compound; symmetry; system; method; Hill-averaged shear modulus GH [GPa]; VRH Young's modulus [GPa]; elastic stiffness coefficient c11 [GPa]; elastic stiffness coefficient c12 [GPa]; elastic stiffness coefficient c13 [GPa]; elastic stiffness coefficient c33 [GPa]
Ag1 Cl4 Li3; R3m, rhombohedral; -; PET-MAD-S 1.6+D3(BJ) (machine-learned potential); 6.06; 16.94; 35.43; 21.37; 21.44; 51.70
Co1 Cr1 O6 Y2; R-3, rhombohedral; on the lattice of La2CoCrO6; PBEsol; 66.30; 166.2; 271.8; 113.4; 51.33; 130.4